At the CCSD(T)//PBE0-D3(BJ) level, the gas-phase reaction AlH2(OSiMe3) → AlH2 + OSiMe3 (remark: not checked against measurements) shows a bond dissociation enthalpy (BDE) at 298 K of 570.7 kJ/mol.
According to PBE0-D3(BJ)//ωB97X-D3(BJ), the formation of the AlF2⁺/I⁻ ion pair in electron collisions with free AlF2I molecules (remark: not checked against measurements) has a thermodynamic threshold energy at 0 K of 9.24 eV.
According to LAK on r2SCAN geometries, a Zn atom (neighbours O at 1.87, 1.96, 2.05 and 2.08 Å; nearest metal Ga at 2.79 Å; 2.65 Å from the defect) at interstitial H (charge +1; as a hydroxyl; nearest metals Ga at 2.5 Å, Zn at 2.6 Å, Zn at 2.6 Å, Zn at 2.7 Å and Zn at 2.7 Å) in amorphous phase of In-Ga-Zn-O with 1:3:2 cation stoichiometry (remark: such values missed their lab check; a learned potential made the glass) has a ⁶⁷Zn quadrupole coupling constant (C_Q) of -29.0 MHz and a quadrupolar asymmetry of 0.22.
According to ωB97M-V/SMD//B3LYP-D4 with no outer waters, the monoanion [AuBr4]⁻ in water solution (S = 0 state in square-planar geometry) has a HOMO energy of -9.246 eV, a LUMO energy level (E_LUMO, potentially a diffuse state) of -2.290 eV, a continuum solvation energy of -178.1 kJ/mol and a dipole moment about the center of mass of 0.00 D.
At the r2SCAN+SOC level, NiAs-type niobium(II) sulfide (space group P6_3/mmc) (structure optimized with r2SCAN) (remark: the lattice has imaginary phonons at 295 K in one or more functionals) shows a specific Sharvin conductance, (0001) plane of 0.893 ×10¹⁵ S/m², a specific Sharvin conductance, (10-10) plane of 0.965 ×10¹⁵ S/m², a specific Sharvin conductance, (11-20) plane of 0.964 ×10¹⁵ S/m² and a specific Sharvin conductance, (10-11) plane of 0.958 ×10¹⁵ S/m².
At the r2SCAN+rVV10 level, hexafluorobutadiene adsorbed on fluorinated monoclinic HfO2(001), with 7.6 bridging F per nm² (coverage 0.95 per nm², reacted: split into C4F5 (on Hf and O) and F (on Hf), 1 C-F bond opened) (remark: not checked against measurements; one of several forms of this termination; the surface is metastable, as it has a lower form; other products may be lower) shows a ΔE_ads, reactive, from the gas phase (exothermic < 0) of -2.27 eV.
According to r2SCAN-D4//ωB97X-D3(BJ), gaseous Zn(OH)(dmap) (name: (1-dimethylamino-2-propoxo)(hydroxo)zinc) (remark: not checked against measurements) has an ionization energy without geometry relaxation of 8.28 eV and an IE_ad (rearranged cation structure) of 7.68 eV.
According to rev-vdW-DF2, the elementary step NH2* + * → NH* + H* on W(110) (remark: not checked against measurements) has a Δ_rE for separately adsorbed species of -0.98 eV.
At the DFT (r2SCAN) level, an O atom (bonded to 2 In and 2 Zn; 2.59 Å from the defect) at an O vacancy (charge 0; the missing O was bonded to 1 In and 3 Zn; nearest metals Zn at 1.6 Å, In at 1.6 Å, Zn at 2.3 Å, Zn at 3.0 Å and Zn at 3.1 Å) in amorphous InGaZnO4 of low density (4.75 g/cm³) (remark: such values missed their lab check; a learned potential made the glass; includes a lasting rearrangement of the glass) shows a ¹⁷O quadrupolar coupling constant C_Q of 1.26 MHz and a quadrupolar asymmetry of 0.54.
According to binary-encounter-Bethe (BEB) theory on Hartree-Fock orbitals with an ωB97M-V threshold, gaseous GeH2Cl (name: chlorogermyl radical) (remark: not checked against measurements) has a total electron ionization cross section at 10 eV of 0.140 Å², a total electron ionization cross section at 12 eV of 0.400 Å², a total electron ionization cross section at 15 eV of 1.38 Å², a total electron ionization cross section at 20 eV of 3.31 Å², a total electron ionization cross section at 30 eV of 5.74 Å² and a total electron ionization cross section at 50 eV of 7.37 Å².
According to PBEsol on HSE06 geometries, a C–F defect pair (C_Si–F_i) in diamond cubic elemental silicon (space group Fd-3m) (spin-1/2 center with charge 0, near-Cs symmetry) (remark: this charge is never the stable one; probably depends on the cell's size) has a total spin-up minus spin-down population of the C atoms of 0.03 electrons, a total spin-up minus spin-down population of the F atoms of 0.01 electrons and a total spin-up minus spin-down population of the Si atoms of 0.96 electrons.
According to LAK, Heusler YAu2In (structure optimized with r2SCAN) has a mean Fermi velocity v_F of 9.69 ×10⁵ m/s.
According to rev-vdW-DF2, the reaction HMe-amd* → Me-amd* + H* on Ni/Si-terminated NiSi(111) (HMe-amd: N,N'-dimethylacetamidine, Me-amd: N,N'-dimethylacetamidinate) (remark: this method missed its lab check) has an activation energy from the adsorbed reactant of 0.73 eV and a transition-state energy referenced to the vapor-phase reactant of -1.74 eV.
At the transition-state theory on PBE0-D3(BJ) level, the gas-phase reaction In(NEt2)3 + NH3 → In(NH2)(NEt2)2 + HNEt2 (remark: not checked against measurements; the saddle lies below the separated products; the reactants first form a complex; the barrier from the reactants' complex may be much higher) shows a log10 of the pseudo-first-order rate coefficient (s⁻¹) at 200 °C under 100 Pa of the co-reactant of 4.7, a log10 of the pseudo-first-order rate coefficient (s⁻¹) at 300 °C under 100 Pa of the co-reactant of 4.1 and a log10 of the pseudo-first-order rate coefficient (s⁻¹) at 400 °C under 100 Pa of the co-reactant of 3.8.
According to PBEsol + transition-state theory with r2SCAN vibrations, tantalum disilicide (space group P6_222) (at stoichiometry) (remark: the same calculation in r2SCAN missed its lab check on diffusion in compounds; a lower path may exist) has an E_a of Si net-transport diffusivity (not tracer) at 300 °C, ∥ c of 2.97 eV, a base-10 logarithm of the net-transport diffusion coefficient of silicon along [001], as distinct from its tracer value, in cm²/s at 100 °C of -41.6, a base-10 logarithm of the net-transport diffusion coefficient of silicon along [001], as distinct from its tracer value, in cm²/s at 300 °C of -27.6 and a base-10 logarithm of the net-transport diffusion coefficient of silicon along [001], as distinct from its tracer value, in cm²/s at 400 °C of -23.7.
According to one-shot HSE06 on r2SCAN+rVV10 orbitals and geometries, a freestanding (10-10)-oriented film of wurtzite AlN (P63mc, 3 cation layers thick) (zero adsorbate coverage) (remark: this method missed its lab check; it may have no barrier to the lower form; only metastable; the k-mesh can miss a band edge) has an ionisation energy I from bulk E_v (mean of top and bottom faces) of 6.88 eV.